First-principles data

formula & symmetry & case & method & remark & cleavage energy [J/m²] \\
\hline
Sb$_{2}$Se$_{3}$ & Pnma, No. 62 & nanosheet, 1 layer & PBE+D4 & - & 0.53 \\
tetradymite Bi$_{2}$Te$_{2}$S & - & nanosheet, 2 layers & DFT (LDA) & - & 0.25 \\
WMoS$_{2}$Se$_{2}$ & Pm, No. 6 & nanosheet, 1 layer & PBE+D3(BJ) & - & 0.58 \\
In$_{2}$AsBi & P4mm, No. 99 & nanosheet, 3 layers & r2SCAN+D3(BJ) & - & 0.61 \\
rhombohedral Bi$_{2}$Se$_{3}$ & - & nanosheet, 2 layers & PBEsol+D3(BJ) & - & 0.76 \\
ZrTe$_{2}$ & P$\bar{3}$m1, No. 164 & nanosheet, 2 layers & PBE+D3(BJ) & - & 0.59 \\
3R graphite (C) & - & nanosheet, 3 layers & rev-vdW-DF2 & - & 0.38 \\
Ga2SeS & C2/m & sheet, 1 layer & r2SCAN+D3(BJ) & - & 0.26 \\
SnPt2S6 & P-31m & sheet, 2 layers & r2SCAN+D3(BJ) & - & 0.33 \\
BiSbTe3 & R3m & sheet, 1 layer & DFT (LDA) & - & 0.37 \\
ordered SnS$_{1.5}$Se$_{0.5}$ & Pm, No. 6 & nanosheet, 1 layer & PBE+D3(BJ) & - & 0.33 \\
3R-MoSe2 & R3m & sheet, 2 layers & PET-MAD-S 1.6+D3(BJ) (machine-learned potential) & - & 0.46 \\
NbSSe & R3m, No. 160 & nanosheet, 2 layers & PBE+D3(BJ) & - & 0.62 \\
WNbTe₄ & #8 & 2D sheet, layer number N = 1 & PBE+D3(BJ) & - & 0.68 \\
Ta2Mo2O11 & R-3m & sheet, 1 layer & PET-OMat-S+D3(BJ) (machine-learned potential) & - & 0.42 \\
GaSe & P$\bar{6}$m2, No. 187 & nanosheet, 2 layers & SevenNet-0+D3(BJ) (machine-learned potential) & - & 0.31 \\
TaS$_{2}$ & R$\bar{3}$m, No. 166 & nanosheet, 2 layers & PBE+D3(BJ) & - & 0.61 \\
AlNbTe$_{4}$ & P2/m, No. 10 & nanosheet, 2 layers & PBE+D3(BJ) & - & 0.52 \\
LaTe$_{3}$ & Cmcm, No. 63 & nanosheet, 1 layer & PBE+D3(BJ) & doubtful & 0.53 \\
VSe$_{2}$ & P$\bar{3}$m1, No. 164 & nanosheet, 2 layers & PBE+D3(BJ) & not the ground state & 0.62 \\
ZnAl2S4 & R3m & sheet, 1 layer & MACE-MPA-0+D3(BJ) (machine-learned potential) & - & 0.62 \\
Bi$_{3}$Se$_{4}$ & R$\bar{3}$m, No. 166 & nanosheet, 1 layer & PBE+D3 & - & 0.38 \\
ZrSnS$_{4}$ & C2/m, No. 12 & nanosheet, 1 layer & rev-vdW-DF2 & - & 0.29 \\
MoSSe & P$\bar{3}$m1, No. 164 & nanosheet, 5 layers & PET-OMat-S+D3(BJ) (machine-learned potential) & - & 0.54 \\